Computed values

trigonal Mg₂SiO₄ (space group P-3m1, no. 164), point defect Co_Mg (site 2 of 2), site fraction 1/12 by r²SCAN+rVV10 => total spin magnetic moment of the cell 3 Bohr magnetons, highest spin moment of any atom 2.614 Bohr magnetons
MgPb4S5 (space group Immm), neutral Pb vacancy (site 2 of 2), 30-atom cell, from the pure elements by r2SCAN => E_form 2.3 eV
MgGa12 (space group Im-3) by mTASK => theoretical band-gap energy 0.0 eV
cubic TaTiBa₂O₆ (space group Fm-3m, no. 225), neutral point defect Ta_Ti, relative to the pure elements, supercell of 40 atoms by r²SCAN+SOC (remark: doubtful) => E_form 1.7 eV
hexagonal Ti₃Hf₃Ge₂Si(10-10) (space group P-62m, no. 189), 12.1 Å thick by vdW-DF3-opt2 => work function φ 4.0 eV
tetragonal NiMn₂Ge (space group P4/mmm, no. 123) by PBEsol+DMFT => maximum long-time d-shell magnetic moment in the paramagnetic phase 3.135 Bohr magnetons, largest equal-time local magnetic moment of any d shell 3.387 Bohr magnetons
cubic ordered BaTe₀.₇₅Se₀.₂₅ (space group Im-3m, no. 229) by PBEsol => hole effective mass mh* harmonically averaged over directions 0.259 m_e, Hill-averaged shear modulus GH 18.91 GPa, Young's modulus (Voigt–Reuss–Hill average) 48.63 GPa, maximum zone-centre phonon frequency ω_max of the modelled cell 110.9 cm^-1, Poisson's ratio νH in the Hill approximation 0.286, polycrystalline longitudinal sound velocity 3.227 km/s
tetragonal TaCaNO₂(100) (space group I4/mcm, no. 140), 10.9 Å thick by HSEsol => theoretical band-gap energy 2.8 eV [experiment: bulk TaCaNO2 (perovskite, Pnma): band gap = 2.4 eV]
orthorhombic MgH₂OCl₂(100) (space group Pnma, no. 62), 13.2 Å thick by BLYP => electron affinity χ 1.7 eV
monoclinic Ga₅InP₄As₂ (space group Cm, no. 8), neutral point defect As_P (site 3 of 4), relative to the pure elements, supercell of 36 atoms by MACE-MPA-0 (machine-learned potential) => E_form 0.1 eV
tetragonal YB₄(101) (space group P4/mbm, no. 127), 3.5 Å thick by HSE06 => work function φ 4.1 eV [experiment: YB4 (phase not stated): work function = 3.2 eV (1530 to 1890 K, Richardson value, powder cathode on Ta after conditioning, thermionic emission)]
double perovskite OsYBa₂O₆ by HSE06 (remark: not the ground state) => theoretical width of the largest electronic gap close to EF 1.792 eV, theoretical gap between the highest occupied and lowest unoccupied levels 1.792 eV